DFT results

MoP (space group P6̄m2), vacancy-mediated Ge diffusion, replacing phosphorus, with a phosphorus-site vacancy as its partner by DFT (r2SCAN) => net atomic charge of Ge from Bader analysis, lowest-energy state -0.35 e, local magnetic moment on Ge in the most stable configuration 0 μ_B, ΔV_rel (ground state) -2.3 Å3, nearest germanium-molybdenum separation in the lowest-energy state 2.52 angstrom, nearest germanium-phosphorus separation in the lowest-energy state 3.15 angstrom
diamond-cubic Ge (space group Fd-3m), Ga on Ge's site next to interstitial F, at the measured lattice, charge 0, atom: Ge with 1 F at 1.86 Å and 3 Ge at 2.42 to 2.43 Å, 1.9 Å from the defect by DFT (r2SCAN) => ground-state partial charge on germanium from Bader analysis 0.44 e, Ge Bader charge variation ΔQ with respect to the perfect lattice 0.44 e
Al₃Ru₂ (space group I4/mmm), Ge replacing Al, most favorable crystallographically distinct site by DFT (r2SCAN) => QTAIM atomic charge q(Ge) -0.26 e, μ(Ge) 0 μ_B, Ω_rel 0.4 Å3, shortest Ge-Ru interatomic distance 2.50 angstrom, shortest Ge-Al interatomic distance 2.69 angstrom
added Ge atom in a-Ta₃N₅, charge state +2, averaged over the lowest-energy site in each cell by DFT (r2SCAN) (remark: a learned potential made the glass; charge or spin leaves the guest in some cells) => Bader effective charge of Ge, positive for electron loss 1.67 e, total magnetic moment 0.0 μ_B